Calculations on monoclinic Mn4LaCa3O12 (space group Pm) with r²SCAN+U (remark: metallic, and in good metals electrons carry most of the heat) yield a B/G of 2.04, a longitudinal acoustic velocity of 7.67 km/s, a transverse sound velocity of 4.18 km/s, an average speed of sound of 4.66 km/s, a Debye temperature of 627 K and a minimum phonon thermal conductivity of 1.8 W m-1 K-1.
Calculations on CdZnSi2As4 (space group I-4) with r²SCAN yield an in-plane (ab) hole effective mass of 0.47 m₀ and a hole effective mass along the c axis of 0.35 m₀.
Calculations on Sc2Pt9Ga (space group P4/mmm) with r²SCAN yield a (ρλ)_max (worst transport axis) of 15.2 ×10⁻¹⁶ Ω m².
With r²SCAN, we obtain for Sc6CrGa2 (space group P-62m) a real relative permittivity (n² − k²) at 633 nm of -0.51 and an imaginary part of the dielectric function at 633 nm of 13.
Calculations on Ti2NbPt (space group Ama2) with r²SCAN yield a mean atoms-in-molecules (AIM) basin volume for Ti of 11.2 Å3, a mean atoms-in-molecules (AIM) basin volume for Nb of 16.9 Å3 and a mean atoms-in-molecules (AIM) basin volume for Pt of 26.1 Å3.
Calculations on Ba2AgGaSe5 (space group Cmc21) with HSE yield a calculated band gap of 0.9 eV.
Calculations on orthorhombic TlK4F5 (space group Immm) with r²SCAN yield a hull distance of 12 meV/atom, an E_coh per atom of 3.70 eV/atom, a crystallographic density D_x of 3.90 g/cm^3 and a formation energy per atom including spin-orbit coupling of -2.689 eV/atom.
Calculations on C18H12Cl4 (space group P21/c) with r²SCAN+rVV10 yield a b-axis hole effective mass of 5.9 m₀, a hole effective mass at 4 degrees from the direction perpendicular to the ab plane of 6.1 m₀ and an effective hole mass along a direction 4° from the a axis of 12 m₀.